DFT results

A surface Ta atom (bonded to H and 10 Ta, and to N of the adsorbate; 0.1 Å above the adsorbate-free surface's top heavy atom) beside the adsorbed product of the step NH2* → NH* + H* (earlier: NH2 is adsorbed alone) on uncovered (110) face of tantalum (coverage 0.81 per nm²) was studied in r²SCAN+rVV10 (remark: the product may have lower forms), where its bond length Ta-H equals 2.05 Å, its shortest bond length Ta-Ta equals 2.81 Å, its longest bond length Ta-Ta equals 3.31 Å and its bond length Ta-N (to the adsorbate) equals 2.51 Å. gaseous Zn2(C7H21N2SSi2)2(Me)2 (C7H21N2SSi2 has SMILES C[S+]([N-][Si](C)(C)C)[N-][Si](C)(C)C) (from the crystal with space group P21/c, 4 formula units per primitive cell) was studied in rev-vdW-DF2, where its dipole moment equals 3.03 D, its mean Zn-N bond length equals 2.055 Å and its mean Zn-C bond length equals 1.972 Å. Within HSE06, Si on C's site next to interstitial N in 4H-SiC (space group P63mc) (in its lowest form at each charge) (remark: the pair may not be bound; not checked against measurements) is found to have a relaxation volume (charge -1, Fermi level at the valence band top) of 25.7 Å³, a relaxation volume (charge -1, Fermi level at the conduction band bottom) of 25.4 Å³, a slope of the formation energy with tensile biaxial strain in the (001) plane (charge -1, Fermi level at the valence band top) of -702 meV/%, a slope of the formation energy with tensile strain under uniaxial stress along [100] (charge -1, Fermi level at the valence band top, minimum over orientations) of -360 meV/% and a slope of the formation energy with tensile strain under uniaxial stress along [100] (charge -1, Fermi level at the valence band top, maximum over orientations) of -207 meV/%. Within PBEsol on r²SCAN geometries, Ga migration by the interstitial mechanism in Ta2N (space group P-31m) (remark: not checked against measurements) is found to have a migration barrier (within the (001) plane) of 1.62 eV, a migration barrier (in all three dimensions) of 3.09 eV, a solution energy at the highest saddle (against bulk Ga) of 7.07 eV, an energy of the true interstitial above the lowest form, where it takes a host atom's site of 0.23 eV and a migration barrier as a true interstitial, never resting on a host atom's site of 1.38 eV. An O atom (neighbours Ga at 1.85 Å (which has 5 O), Ga at 1.85 Å (5 O), In at 2.07 Å (5 O); 3.45 Å from the defect) at interstitial H (charge -1; as H on metal; nearest metals In at 1.8 Å, Ga at 2.2 Å, Ga at 2.5 Å, Ga at 2.7 Å and In at 2.8 Å) in amorphous multicomponent oxide with In, Ga and Zn cations in a mole ratio of 1:4:1 was studied in LAK ΔSCF on r²SCAN geometries (remark: not checked against measurements; a learned potential made the glass; usually not the lowest form at this charge; includes a lasting rearrangement of the glass; without the cell's charged background, about 0.2 eV higher per unit of positive charge), where its core-level O 1s binding-energy shift (relative to its element's mean in the defect-free film) equals -0.15 eV. Within BEEF-vdW on rev-vdW-DF2 geometries, an ordered monolayer of the alcohol C10H5F17O (R-OH → RO* + H*, R = 1H,1H,2H,2H-perfluorodecyl, H* on a surface anion) on pristine (110) surface of rutile TiO<sub>2</sub> (remark: not checked against measurements; sensitive to the slab's thickness; a small difference, which magnifies errors) is found to have a reaction energy per added molecule (on going from 2.09 to 2.61 per nm², negative if favourable) of -1.4 eV. the elementary step TiF<sub>4</sub>* + SiH<sub>3</sub>* → TiF<sub>3</sub>* + SiH<sub>3</sub>F* on Si/Ti-terminated Ti<sub>5</sub>Si<sub>3</sub>(0001) was studied in r²SCAN+rVV10//rev-vdW-DF2 (remark: this method puts whole depositions too far uphill; run without spin, with rev-vdW-DF2's change with spin added; the program warned about an electronic state), where its reaction energy (each species adsorbed separately) equals -0.23 eV. Within DD-r²SCAN, Ag on In's site in bixbyite In2O3 (space group Ia-3) (on the In site with 6 O neighbours at a mean 2.18 Å, net spin 1 μB at charge +1 and 0 μB at charge 0, in a metastable form at charge 0) (remark: a lower electronic state was found; the host also self-traps holes; such barriers missed their lab check, and real ones can be far lower) is found to have a classical capture barrier from the configuration-coordinate curves (hole capture at charge 0) of 0.15 eV and a Marcus capture barrier (hole capture at charge 0) of 0.09 eV. Y_Ga at an a-type edge threading dislocation in GaN (space group P6<sub>3</sub>mc) (Burgers vector 1/3⟨11-20⟩, line along [0001], glide plane (1-100), core structure: 8 ring, one defect per 10.4 Å of line) was studied in r2SCAN (remark: this method missed its lab check in Si; the clean core has a lower form, which was corrected for; the core shifts or is rebuilt, so it depends on the defects' spacing), where its binding energy to the dislocation (positive if they attract, Fermi level 0.5 eV above the valence band) equals 3.14 eV and its binding energy to the dislocation (positive if they attract, Fermi level 2.03 eV above the valence band) equals 3.14 eV. Within r²SCAN+rVV10, the reaction Ga-O + HF → Ga-F + H-O of one molecule with one Ga-O bond in a-Ga<sub>2</sub>O<sub>3</sub> (at one 1.9 Å bond picked as typical, with the attacked Ga bonded to 4 O, and the leaving O to 3 Ga at angles of 101° and 137° to the bond) (remark: a learned potential made the glass; other bonds change too; the molecule falls apart with no barrier; includes a lasting rearrangement of the glass) is found to have a zero-point correction to the reaction energy (from the free gas and the empty glass) of 0.12 eV. The reaction Ge-Se + HBr → Ge-Br + H-Se of one molecule with one Ge-Se bond in a-GeSe<sub>2</sub> (at one 2.51 Å bond picked as typical, with the attacked Ge bonded to 3 Se and 1 Ge, and the leaving Se to 3 Ge at angles of 105° and 111° to the bond) was studied in transition-state theory on r²SCAN+rVV10 (remark: not checked against measurements; a learned potential made the glass; may be several orders of magnitude too high; the highest of 2 saddles; a higher saddle may lie on the way; no tunnelling or back reaction), where its log10 of the rate constant in s⁻¹ (once the molecule is beside the bond, 25 °C) equals -9.3 and its log10 of the rate per bond in s⁻¹ (in equilibrium with the gas at 1 bar, 25 °C) equals -9.4. SiGe (space group F-43m) doped with Cd to 1.5×10²¹ cm⁻³ (6.25% substitution of Ge) (ordered alloy, periodic array of neutral dopants, at the undoped r2SCAN lattice, no spin-orbit coupling) was studied in r2SCAN (remark: not checked against measurements), where its Fermi level below the valence band edge (undoped host with as many holes in jellium) equals 0.668 eV. Within r²SCAN on r²SCAN+rVV10 geometries, a Cl atom (bonded to W) of intact adsorbed WOCl4 on Si-terminated bare CoSi<sub>2</sub>(111) surface (outermost trilayer Si-Co-Si) (coverage 0.91 per nm²) (remark: partly dissociated, with a bond stretched by over 18%; at best metastable, as a reacted form is lower) is found to have a Bader charge of Cl (ground state) of -0.50 e. Within r²SCAN with semicore states, a Ga atom (bonded to 4 O at 1.82 to 1.89 Å) (the higher in coupling of 2 such) in amorphous Ga-Zn oxide (Ga:Zn = 1:5) (defect-free, quenched sample 5) (remark: such values missed their lab check; a learned potential made the glass) is found to have a quadrupole coupling C_Q of ⁷¹Ga of -14.5 MHz. Within r²SCAN+rVV10, the band of the Si-O stretch of OH bonded to Si (mixed with the bend of OH bonded to Si; motion of the slab's own bonds; the higher in wavenumber of 2 such; 3 modes per cell) at the reacting site before the step O-H* + HfCl4 → O-HfCl3* + HCl on Si<sub>0.5</sub>Ge<sub>0.5</sub>(100) with every dimer's Si capped by OH and its Ge by H, the OH groups on alternate sides of the row (1.2 nm² cell) (remark: one random arrangement of the alloy) is found to have a harmonic wavenumber of the band's lowest mode of 880 cm-1 and a harmonic wavenumber of the band's highest mode of 884 cm-1. Within r²SCAN on HSE06 geometries, the Sc–Ti complex (Sc<sub>Al</sub>–Ti<sub>Al</sub>) in 2H-AlN (charge 0, spin 1/2, about Cs symmetry, nucleus: Al with 4 N at 1.88 to 1.91 Å, 3.02 Å from the atom with the most spin) is found to have a net spin on the atom (in its Voronoi cell) of 0.008 electrons.